compound	case	functional	remark	O 1s core-level binding energy (CLBE, from the surface's pre-adsorption vacuum level, aligned to one measured peak) [eV]	O 1s core-level shift with respect to the substrate line [eV]
amorphous HfO2 surface at a coverage of 6.7 F atoms per nm²	surface O atom (bonded to H and 3 Hf; 3.4 Å below the adsorbate-free surface's top heavy atom) beside reacted HF (split into F (on Hf) and H (on O)), coverage 0.84 per nm²	HSE06 ΔSCF on r²SCAN+rVV10 geometries	its lab check passed, but had no case like this; one small patch, and a learned potential made the glass; the surface is metastable, as it has a lower form; other products may be lower	538.04	2.41